First-principles data

According to PBEsol ΔSCF on r²SCAN+rVV10 geometries, a Sb atom (in C8H23OSb2Si2; bonded to O and Sb, and to O of the surface) of the adsorbed product of the step O-Sb(OEt)2* + Sb(SiMe3)3 → O-Sb(OEt)(Sb(SiMe3)2)* + SiMe3(OEt) (earlier: Sb(OEt)3 binds at O-H and loses OEt as EtOH) on hydroxylated α-cristobalite SiO2(101) (single silanols, 4.9 OH/nm²) (adsorbed at a surface density of 0.61 × 10¹⁴ per cm²) (remark: not checked against measurements; the product may have lower forms; less sure, as electrons probably drifted into a level that the hole pulls down) has a core-level Sb 3d5/2 binding-energy shift (relative to Sb bonded to 3 O in gaseous Sb(OEt)3) of -0.40 eV.